Simulation summary

[PBE] Cu2SrB2O6 in I4/mcm, tetragonal (remark: not the ground state; doubtful): maximum local spin moment = 0.322 μ_B
[LDA] ZnO: directional harmonic mean hole mass ⟨1/mh*⟩⁻¹ = 0.438 m₀ [experiment: hole mass 0.59 m_e (overall value)]